Calculated properties

formula & symmetry & case & functional & remark & result & lab value \\
\hline
Li2TaNbSe6 & R3 & - & MACE-MPA-0 (machine-learned potential) & - & C11 13.57 GPa; C12 16.86 GPa; C13 14.71 GPa; C33 41.74 GPa; C44 -17.59 GPa & - \\
InAuO & P4/mmm & - & PBE & doubtful: the cell is unstable against strain in DFT & C11 73.89 GPa; C12 87.34 GPa; C13 76.19 GPa; C33 84.96 GPa; C44 -4.04 GPa & - \\
LaBiTi2O6 & P4/mmm & - & PET-OMat-S (machine-learned potential) & - & C11 296.8 GPa; C12 123.8 GPa; C13 122.7 GPa; C33 266.9 GPa; C44 -65.95 GPa & - \\
HgSO4 & F-43m & - & PBE & doubtful: the cell is unstable against strain in DFT & C11 48.44 GPa; C12 51.82 GPa; C44 -10.48 GPa & - \\
MnGa2SiO6 & P-6m2 & - & PET-OMat-S (machine-learned potential) & - & C11 190.8 GPa; C12 242.6 GPa; C13 46.87 GPa; C33 119.6 GPa; C44 39.57 GPa & - \\
Hg2HfZrSi2 & P-3m1 & - & SevenNet-l3i5 (machine-learned potential) & doubtful: it relaxed to a cell whose proportions differ from the given one's by over 8% & C11 136.1 GPa; C12 177.2 GPa; C13 116.5 GPa; C33 122.4 GPa; C44 21.32 GPa & - \\
B2 TiRh & - & - & MACE-MPA-0 (machine-learned potential) & doubtful: the cell is unstable against strain in DFT & C11 137.9 GPa; C12 170.3 GPa; C44 46.41 GPa & - \\
bcc lead & - & - & PBEsol & doubtful: the cell is unstable against strain in DFT & C11 30.88 GPa; C12 54.00 GPa; C44 20.64 GPa & - \\
Zr4Se3S & Pm-3m & - & PET-OMat-S (machine-learned potential) & - & C11 252.7 GPa; C12 42.38 GPa; C44 -8.85 GPa & - \\
B2 NbRu & - & - & PBEsol & doubtful: the cell is unstable against strain in DFT & C11 155.9 GPa; C12 306.2 GPa; C44 75.84 GPa & - \\
AgCuPdSn & F-43m & - & PET-MAD-S 1.6 (machine-learned potential) & - & C11 100.0 GPa; C12 106.4 GPa; C44 44.32 GPa & - \\
Ni2HgGe & Fm-3m & - & r2SCAN & doubtful: the cell is unstable against strain in DFT & C11 162.6 GPa; C12 135.7 GPa; C44 -43.66 GPa & - \\
AuAgIn & F-43m & - & PET-OMAD-S (machine-learned potential) & - & C11 76.19 GPa; C12 83.40 GPa; C44 -4.53 GPa & - \\
TiO2 & P42/nmc & on the lattice of ZrO2 & rigid-ion Morse (force field) & - & C11 273.2 GPa; C12 172.4 GPa; C13 27.99 GPa; C33 344.4 GPa; C44 -90.83 GPa & - \\
Co4InBi & P-6m2 & - & SevenNet-0 (machine-learned potential) & - & C11 101.0 GPa; C12 204.6 GPa; C13 78.81 GPa; C33 247.5 GPa; C44 9.81 GPa & - \\
PbSnP2 & R3m & - & PET-MAD-S 1.6+D3(BJ) (machine-learned potential) & - & C11 75.62 GPa; C12 23.18 GPa; C13 5.68 GPa; C33 25.30 GPa; C44 -1.53 GPa & - \\
cubic silver oxide & Pn-3m & - & vdW-DF-C09 & - & C11 84.80 GPa; C12 87.96 GPa; C44 -5.56 GPa & - \\
Na2PtSi2 & P-3m1 & - & PET-MAD-S 1.6 (machine-learned potential) & - & C11 26.36 GPa; C12 18.74 GPa; C13 8.68 GPa; C33 313.8 GPa; C44 -1.57 GPa & - \\
fcc iron & Fm-3m & - & r2SCAN & not the ground state; doubtful & C11 91.62 GPa; C12 185.8 GPa; C44 71.09 GPa & C11 = 154 GPa (γ (fcc), single crystal, 1428 K, adiabatic, approximate), C12 = 122 GPa (fcc, 1428 K), C44 = 77 GPa (fcc, 1428 K) \\
K5LiS3 & P-62m & - & PET-MAD-S 1.6+D3(BJ) (machine-learned potential) & - & C11 34.43 GPa; C12 28.88 GPa; C13 1.57 GPa; C33 17.66 GPa; C44 -478.1 GPa & - \\
NbCu & P-6m2 & - & PET-OMat-S (machine-learned potential) & - & C11 156.5 GPa; C12 200.2 GPa; C13 82.21 GPa; C33 239.6 GPa; C44 47.47 GPa & - \\
body-centered cubic ruthenium & - & - & PET-OMat-S (machine-learned potential) & doubtful: the cell is unstable against strain in DFT & C11 -22.63 GPa; C12 362.5 GPa; C44 141.4 GPa & - \\
ScGe & Fm-3m & - & PET-MAD-S 1.6 (machine-learned potential) & - & C11 163.9 GPa; C12 21.29 GPa; C44 -12.06 GPa & - \\
beta-TaRu & - & - & PBE & doubtful: the cell is unstable against strain in DFT & C11 123.5 GPa; C12 319.2 GPa; C44 81.66 GPa & - \\